Simulation summary

crystal, space group, case, functional, remark, result
Ti2Sn3SSe9, P1, "Br-on-Se substitution (site 6 of 9), 1 out of 18", rVV10, -, "near-Fermi-level density of states (DOS, window half-width ≈ 0.4 eV) 0.327 states/eV per atom"
Ga7AlSe7S, P3m1, "Ge-on-Ga substitution (site 4 of 7), 1 out of 21", r2SCAN+rVV10, doubtful, calculated maximum gap around the Fermi energy 0.646 eV
VCo7, P-6m2, "Fe-on-Co substitution (site 2 of 3), 1 out of 21", PBEsol, doubtful, "near-Fermi-level density of states (DOS, window half-width ≈ 0.4 eV) 1.124 states/eV per atom; spin polarisation in the vicinity of the Fermi level -22.65 %; total spin magnetic moment of the cell 23.23 Bohr magnetons; largest single-site spin moment (m_max) 2.054 Bohr magnetons"
LaNiO6At, P312, "Zr-on-La substitution, 1 out of 6", r2SCAN, -, unit-cell parameter a 5.290 Å; c-axis length 5.024 Å; average distance from the dopant site to its 6 nearest neighbors 2.158 Å; ΔV_atom/V_atom -3.462 %
hexagonal Ti5Si3, -, "Ru-on-Ti substitution (15-fold site), 1 out of 20", optB86b-vdW, -, "near-Fermi-level density of states (DOS, window half-width ≈ 0.4 eV) 0.773 states/eV per atom"
In5AlAs2Sb4, Pm, "Pb-on-In substitution (site 1 of 5), 1 out of 10", SCAN+rVV10, doubtful: it includes the strain energy of another functional's geometry, substitutional energy 0.96 eV
K2YO6I, Fm-3m, -, PBEsol, -, bulk modulus B 124 GPa
Pd2Ag5, C2/m, -, PET-OMat-S (machine-learned potential), -, volume 17.0 Å3/atom